LaPd2Sb2 (P4/nmm), r2SCAN structure; r2SCAN; product of bulk resistivity and electron mean free path for current along a, with constant mean free path: 18.3 ×10⁻¹⁶ Ω m²; ρλ along the c axis at constant λ: 33.5 ×10⁻¹⁶ Ω m²; ρλ (constant λ, from direction-averaged σ): 21.6 ×10⁻¹⁶ Ω m²
gaseous AlMe2(O2CH), name: (formato)dimethylaluminium; ωB97M-V//ωB97X-D3(BJ); cation relaxation energy (E_relaxed − E_neutral geometry): -0.78 eV
the gas-phase dissociation Y(NH2)3⁺ → Y(NH2)2 + NH2⁺; ωB97M-V//ωB97X-D3(BJ) (remark: not checked against measurements); ΔE_diss(0 K): 7.27 eV
gas-phase dissociative ionization e⁻ + Si(OH)2(OMe)2 → Si(OH)(OMe)2⁺ + OH + 2 e⁻; PBE0-D3(BJ)//ωB97X-D3(BJ) (remark: not checked against measurements); 0 K thermochemical threshold energy: 12.00 eV
Ru(acac)2(CO)2 adsorbed on Al-terminated RuAl(100) precovered with 1.9 acac per nm², 1.61 nm² cell, acac: acetylacetonate; rev-vdW-DF2 (remark: this method missed its lab check on clean surfaces); ΔE_ads (negative for stable adsorption): -3.24 eV; weakening of adsorption relative to the clean surface (positive if weaker): 0.83 eV
hexagonal aluminum nitride (AlN) (P6_3mc), I2 stacking fault on (0001), under 3% tensile strain along the plane's normal, counting the work against that constant stress; PBEsol on r2SCAN geometries (remark: not checked against measurements); planar fault energy: 130 mJ/m²
aq. reaction producing HCl + Si(OH)2(OSiH3)2 from H2O + SiCl(OH)(OSiH3)2, undissociated molecules at 1 mol/L in pure water, no explicit solvent; ωB97M-V/SMD//B3LYP-D4 (remark: checked against only a few measurements); G(products) − G(reactants) at 25 °C: -13.1 kJ/mol; electronic energy of reaction: 1.4 kJ/mol
reaction Ru(C2H5)Cp(CO)2* → RuCp(CO)2* + C2H5* on Ru(0001) precovered with 1.3 (Cp) per nm², 1.59 nm² cell; rev-vdW-DF2 (remark: this method missed its lab check on clean surfaces' barriers); energy barrier for the surface reaction from the adsorbed initial state: 0.43 eV; saddle-point energy with respect to the gaseous reactant: -2.31 eV; ΔETS relative to the clean surface (gas-phase reference for both): 0.06 eV